Q: What does PBEsol give for Sr2ZrPbO6 (#38)?
A: The average electron effective mass is 0.27 m0.

Q: What does PBE+D3 give for 2H-AgGaO2 (P63/mmc) (-3.6% biaxial strain in the (0001) plane, other dimensions held)?
A: The average electron effective mass is 0.32 m0.

Q: What does r2SCAN give for MgSiAs2O8 (Amm2) (+2% uniaxial strain along [010])?
A: The average electron effective mass is 0.41 m0.

Q: What does PBEsol+D3(BJ) give for ordered Ba0.5Sr0.5O (#166) (-4.5% biaxial (0001) strain at constant perpendicular cell length)?
A: The average electron effective mass is 0.48 m0.

Q: What does GLLB-SC give for ordered In0.5Ga0.5Se (#156) ((0001) biaxial strain, ε = -0.75%)?
A: The average electron effective mass is 0.14 m0.

Q: What does PBE give for SiGe3N4O2 (P1) (+1.6% uniaxial strain along [010])?
A: The average electron effective mass is 0.37 m0.

Q: What does PBE give for ScGaAlN3 (P3m1)?
A: The average electron effective mass is 0.48 m0.

Q: What does PBEsol give for delafossite CuRhO2 (under +0.75% shear between [0001] and [1-100]) (remark: doubtful)?
A: The average electron effective mass is 0.53 m0.